Compound	Symmetry	System	Functional	Remark	Result
Hf3Nb3Sb2	R32	-	r2SCAN+rVV10	-	shear modulus 44 GPa; Young's modulus 120 GPa
LiBO₂	I4̄2d, tetragonal	-	r2SCAN	without LO-TO splitting	highest zone-center phonon frequency 969 cm⁻¹
Ba₆Cu₃Sn₃SbSe₁₆	R3c, rhombohedral	-	HSE06	-	formation energy -1.2 eV per atom
Cs₅RbIn₂Bi₂As₂	C2, monoclinic	(001) surface	r2SCAN+rVV10	-	ionization potential 2.2 eV